First-principles data

Compound & Space group & System & Theory & Remark & Result \\
\hline
the gas-phase oxidative addition IrCp(CO) + SiH2Cl2 → IrH(SiHCl2)Cp(CO) & - & - & collision theory for hard spheres 5 Å across & not checked against measurements; no saddle was found, and the real rate may be far lower; needs a change of spin, so may be far slower; may be far slower at low pressure & upper-bound log10 k_inf (singlet pathway, T = 100 °C, k_inf in cm3 molecule-1 s-1) -9.6; upper-bound log10 k_inf (singlet pathway, T = 200 °C, k_inf in cm3 molecule-1 s-1) -9.5; upper-bound log10 k_inf (singlet pathway, T = 300 °C, k_inf in cm3 molecule-1 s-1) -9.5; upper-bound log10 k_inf (singlet pathway, T = 400 °C, k_inf in cm3 molecule-1 s-1) -9.5 \\
WF3_ads on tungsten (110) & - & - & detailed balance with unit sticking on rev-vdW-DF2 & this method missed its lab check on binding energies & base-10 logarithm of the desorption rate constant in s⁻¹ at 200 °C -38.9; base-10 logarithm of the desorption rate constant in s⁻¹ at 300 °C -29.0; base-10 logarithm of the desorption rate constant in s⁻¹ at 400 °C -22.0 \\
NH2/NH-terminated amorphous Si3N4 (4.3 NH2/nm², 4.3 NH/nm²) & - & dicarbonyl(methylcyclopentadienyl)(nitrosyl)molybdenum adsorbed, 1.16 nm² cell & optB88-vdW//r2SCAN+rVV10 & not checked against measurements; one patch of a glass that a learned potential made; the slab has a lower form & molecular ΔE_ads (negative for binding) -1.00 eV \\
low-density amorphous InGaZnO4 (5.53 g/cm³) & - & In atom (bonded to 5 O; 3.40 Å from the defect) at an O vacancy holding one H (charge +1; as H on metal; the missing O was bonded to 3 In and 1 Ga; nearest metals Ga at 1.9 Å, In at 2.3 Å, In at 2.4 Å, In at 2.5 Å and In at 3.0 Å) & LAK on r2SCAN geometries & such values missed their lab check, which had only other elements; a learned potential made the glass & QCC C_Q for In-115 -281 MHz \\
Si-substituted HfO2 (monoclinic, P21/c) with a Si cation fraction of 6.25% & - & clamped to the polar phase's (001) plane at 0% biaxial strain, in its own lowest orientation, one quasi-random Hf30Si2O64 cell & r2SCAN+rVV10 & - & average volume per cation 33.45 Å3; average in-plane stress (positive = tensile, negative = compressive) -6.4 GPa \\
amorphous SiO2 with 4.1×10¹⁴ F atoms/cm² & - & ligand transfer F* + Hacac → acac* + HF, which hands acac to a top Si atom (originally bonded to 3 O and 1 F), 1.45 nm² cell & r2SCAN+rVV10 & one patch of a glass that a learned potential made & zero-point correction to the activation barrier from the adsorbed state -0.05 eV; ZPE correction to the transition-state energy (vs. separated reactants) -0.02 eV; ZPVE correction to the adsorption energy before reaction 0.02 eV; difference in zero-point vibrational energy between the separated products and the separated reactants -0.04 eV \\
a free-standing (010) film of 6 cation layers cut from monoclinic (P21/c) HfO2 & - & at +1.5% biaxial strain, bare & one-shot HSE06 on r2SCAN+rVV10 orbitals and geometries & not checked against measurements; the k-mesh can miss a band edge & average ionization potential of the two surfaces 8.96 eV; electron affinity χ (two-surface average) 3.40 eV; theoretical bandgap (counting any surface states) 5.56 eV \\
rutile titanium(IV) oxide & #136 & H_i–H_i pair, charge +2, C1 symmetry, local vibrational mode: the 3rd highest of 4, a bend or wag of H across its bond to O & r2SCAN & the perfect host has unstable modes in r2SCAN & harmonic wavenumber ν̃ 1070 cm⁻¹; ¹⁸O-labelled mode wavenumber in the harmonic approximation (label replacing one ¹⁶O at 0.98 Å from the H of the defect) 1068 cm⁻¹ \\
clean Ru(0001) & - & reaction Et2S → C4H9S* + H* (by C-H scission; Et2S = diethyl sulfide), 1.01 nm² cell & r2SCAN+rVV10 & not checked against measurements & ΔEr for forming the adsorbed products from the non-interacting reactants, with the surface annealed -2.79 eV \\
Mo-rich antiphase boundary on (0 0 1) with displacement vector 1/3[0 0 -1] in C11b MoSi2 & - & - & r2SCAN & - & excess volume per area (against the perfect crystal with as many atoms) 0.32 Å; shortest Si–Si interatomic distance 2.57 Å; minimum Si-Mo distance 2.57 Å; shortest Mo–Mo interatomic distance 2.82 Å \\
free-standing Hf0.5Zr0.5O2 slab (parent phase: polar orthorhombic Pca21, orientation: (110), cation layers: 8) & - & polar axis c, Hf and Zr in alternate planes, with 1 × (O replaced by 2 Cl) on each face per 37 Å² cell & r2SCAN+rVV10 & not checked against measurements & surface stress along the 5.06 Å cell edge (tensile positive) -1.70 N/m; surface stress in the in-plane direction orthogonal to the 5.06 Å edge of the surface cell (positive values tensile) 0.32 N/m; abs. shear surface stress (along the 5.06 Å cell axis) 0.01 N/m \\
bare Mo(110) & - & C atom (in C8H10O2Ru; bonded to 2 H, C and Ru; one of 2 alike) of the adsorbed product of the step Ru(dmbd)(CO)3 → Ru(dmbd)(CO)2* + CO* (dmbd = 2,3-dimethylbutadiene), coverage 0.89 per nm² & PBEsol ΔSCF on r2SCAN+rVV10 geometries & its lab check passed, but had no case like this; the product may have lower forms & C 1s BE (vs. EF, one-point calibration to experiment) 283.73 eV \\
SiMe3Cl adsorbed on bare monoclinic WO3(001) & - & coverage 0.92 per nm², intact & HSE06-D3//r2SCAN+rVV10 & not checked against measurements & binding energy to the surface (negative if bound) -0.86 eV \\
an intermediate of the gas-phase reaction Al(CH3CH(CH3)O)(CH3)2 + Si(NH2)(OSiH3)3 → Al(CH3)2(NH2) + Si(OSiH3)3(OCH(CH3)2) & - & singlet, with both the old and the new bonds; second reactant: a molecular model of an amino group on oxide; surface modeled: silicon oxynitride & r2SCAN-D4//ωB97X-D3(BJ) & not checked against measurements & relative enthalpy at 298 K (vs. separated reactants) -109.6 kJ mol⁻¹ \\
gas-phase dissociation CH2C≡CH⁻ → CHCCH⁻ + H & - & parent molecule: propargyl radical & ωB97M-V//ωB97X-D3(BJ) & not checked against measurements & E_diss at 0 K 3.97 eV \\
gaseous Co(MeCp)2⁻ & - & anion of: bis(methylcyclopentadienyl)cobalt & ωB97M-V//ωB97X-D3(BJ) & - & ground-state spin multiplicity (2S + 1) 3 \\